Simulation summary

| Crystal | Case | Theory | Remark | Quadrupole coupling C_Q of ¹⁷O [MHz] |
|---|---|---|---|---|
| amorphous InGaZnO4 generated with a cooling rate of 3 K/ps | O atom (bonded to 1 In, 1 Ga and 2 Zn; to 2 Ga and 2 Zn without the defect; 3.01 Å from the defect) at interstitial H (charge -1; as a hydroxyl; nearest metals Ga at 2.3 Å, Zn at 2.5 Å, Zn at 2.6 Å, In at 3.0 Å and Zn at 3.1 Å) | LAK on r²SCAN geometries | such values missed their lab check; a learned potential made the glass; it may ionize in a larger cell; metals trap two of the electrons, and in HSE06 such forms are almost never as stable as charge +1 | -2.17 |